Computed values

| formula | case | theory | remark | isotropic ³⁵Cl hyperfine coupling a [MHz] | axial ³⁵Cl hyperfine coupling b (A∥ = a + 2b) [MHz] |
|---|---|---|---|---|---|
| 4H-carborundum | boron–chlorine complex (BC–ClC), 4H polytype, charge +1, spin 1/2, on the hexagonal site of C and the quasi-cubic site of C, about Cs symmetry, nucleus: Cl with 4 Si at 2.24 to 2.49 Å, part of the defect, 2.49 Å from the atom with the most spin | r2SCAN on HSE06 geometries | the isotropic part lacks core polarization; in a test radical the isotropic part was over 25% off the all-electron value | 48.0 | 1.33 |
| baddeleyite (zirconium(IV) oxide) | aluminum–chlorine complex (AlZr–ClO), charge -1, spin 1/2, on the O site with 3 Zr at a mean 2.09 Å, about C1 symmetry, nucleus: Cl with 1 Al at 2.33 Å and 2 Zr at 2.52 to 2.53 Å, part of the defect, 2.52 Å from the atom with the most spin | hybrid DFT (HSE06) | the isotropic part lacks core polarization; in a test radical the isotropic part was over 25% off the all-electron value | -0.47 | 0.58 |